First-principles data

Hf5Al3N (P63/mcm), (10-11) surface, ending in HfAl over HfAl and HfAl and, on the other side, ending in Hf over N; DFT (r2SCAN); average surface energy: 2.08 J m-2; isotropic part of the mean tensile surface stress: 1.1 N/m
(101)-oriented AlY3C3 surface (Pmma, no. 51), C termination above C and, on the other side, Y termination above Al; r²SCAN+rVV10; average surface energy: 1.48 J m-2; isotropic part of the mean tensile surface stress: 0.0 N/m
(01-18)-oriented AlGaAsP surface (R3m, no. 160), AlGaAsP termination above AlGaAsP; DFT (r2SCAN); average surface energy: 0.86 J m-2; surface LUMO depth below the bulk conduction band minimum: 0.39 eV; isotropic part of the mean tensile surface stress: 0.6 N/m
(001)-oriented La3CS2 surface (Fddd, no. 70), La2S2 termination above S and, on the other side, S termination above C; DFT (r2SCAN); average surface energy: 1.03 J m-2; isotropic part of the mean tensile surface stress: 1.2 N/m
Fe7SnN2 (P4/mmm), (101) surface, ending in FeSn over Fe2N and, on the other side, ending in Fe2N over 2 Fe; DFT (r2SCAN); average surface energy: 1.55 J m-2; isotropic part of the mean tensile surface stress: 1.6 N/m
(01-1)-oriented AlInCu2Se3S surface (P1, no. 1), Cu termination above S and, on the other side, Se termination above In; DFT (r2SCAN); average surface energy: 0.44 J m-2; isotropic part of the mean tensile surface stress: -0.1 N/m
Fe2TiSi (Fm-3m), (100) surface, ending in 2 Fe over TiSi and, on the other side, ending in TiSi over 2 Fe; DFT (r2SCAN); average surface energy: 3.59 J m-2; isotropic part of the mean tensile surface stress: 4.7 N/m
(10-11)-oriented Y5Ge3 surface (P63/mcm, no. 193), 2 Y termination above Ge and, on the other side, Ge termination above Y; DFT (r2SCAN); average surface energy: 1.36 J m-2; isotropic part of the mean tensile surface stress: 0.9 N/m
(011)-oriented SnIn5Mg6 surface (Immm, no. 71), Mg termination above Sn and, on the other side, In termination above Mg, In, Mg, In, Mg, In, Mg and In; DFT (r2SCAN); average surface energy: 0.70 J m-2; isotropic part of the mean tensile surface stress: 0.7 N/m
(001)-oriented zeta-Zn13Fe surface, half a layer of Zn termination above Zn and Zn and, on the other side, half a layer of Zn termination above 2 Zn; DFT (r2SCAN); average surface energy: 1.05 J m-2; isotropic part of the mean tensile surface stress: 1.0 N/m
Pd3Zn5 (Cmmm), (110) surface, ending in 2 Zn over Pd and, on the other side, ending in Pd over Zn; DFT (r2SCAN); average surface energy: 1.37 J m-2; isotropic part of the mean tensile surface stress: 1.1 N/m
Ba2YCu4O8 (Y-124) (Cmmm, no. 65), (001) face, Ba2YO2 termination above Cu4O6 and, on the other side, Cu4O6 termination above Ba2YO2; DFT (r2SCAN); average surface energy: 1.19 J m-2; isotropic part of the mean tensile surface stress: 1.5 N/m
(110)-oriented Zr4YN4 surface (I4/m, no. 87), Y termination above ZrN and, on the other side, ZrN termination above N; DFT (r2SCAN); average surface energy: 1.82 J m-2; isotropic part of the mean tensile surface stress: 2.2 N/m
(110)-oriented NiLaBN surface (P4/nmm, no. 129), LaBN termination above Ni and, on the other side, Ni termination above LaBN; DFT (r2SCAN); average surface energy: 1.26 J m-2; isotropic part of the mean tensile surface stress: 2.0 N/m
SrHgSn (P63mc), (0001) surface, ending in half a plane of Sr over Hg and, on the other side, ending in half a plane of Sr over Sn; DFT (r2SCAN); average surface energy: 0.75 J m-2; isotropic part of the mean tensile surface stress: 0.6 N/m
Cu3GaV4O14 (P1), (001) surface, ending in Cu over O and O; r²SCAN+U; average surface energy: 0.55 J m-2; isotropic part of the mean tensile surface stress: -0.6 N/m
(0001)-oriented Sn3AlZr5 surface (P63/mcm, no. 193), 2 Zr (out of Zr2Al) termination above Zr3Sn3 and, on the other side, Al (out of Zr2Al) termination above Zr3Sn3; DFT (r2SCAN); average surface energy: 1.69 J m-2; isotropic part of the mean tensile surface stress: 1.5 N/m
(20-1)-oriented SnCdCu2SeS3 surface (Cm, no. 8), Cu2SeS termination above CdSnS2 and, on the other side, CdSnS2 termination above Cu2SeS; DFT (r2SCAN); average surface energy: 0.51 J m-2; isotropic part of the mean tensile surface stress: 0.5 N/m
(0001)-oriented Ta3SiC2 surface (P63/mmc, no. 194), Ta termination above C and, on the other side, Si termination above Ta; DFT (r2SCAN); average surface energy: 2.58 J m-2; isotropic part of the mean tensile surface stress: 4.5 N/m
(001)-oriented AlGa4Au3La2 surface (P-4m2, no. 115), half a layer of La termination above Au and, on the other side, half a layer of La termination above Ga; DFT (r2SCAN); average surface energy: 1.42 J m-2; isotropic part of the mean tensile surface stress: 0.4 N/m
(10-11)-oriented CaCu5-type lanthanum pentanickel surface, half a layer of Ni termination above Ni and Ni and, on the other side, half a layer of Ni termination above LaNi2; DFT (r2SCAN); average surface energy: 1.93 J m-2; isotropic part of the mean tensile surface stress: 1.7 N/m
(001)-oriented ZrMg7 surface (I4/mmm, no. 139), Mg termination above Mg and, on the other side, 2 Mg termination above MgZr; DFT (r2SCAN); average surface energy: 0.77 J m-2; isotropic part of the mean tensile surface stress: 0.2 N/m
V3Te (Pm-3n), (100) surface, ending in V over V2Te and, on the other side, ending in V2Te over V; DFT (r2SCAN); average surface energy: 2.07 J m-2; isotropic part of the mean tensile surface stress: 2.1 N/m
(001)-oriented kesterite copper magnesium tin selenide surface, Cu (out of CuSn) termination above 2 Se and, on the other side, Sn (out of CuSn) termination above 2 Se; DFT (r2SCAN); average surface energy: 0.74 J m-2; isotropic part of the mean tensile surface stress: 0.4 N/m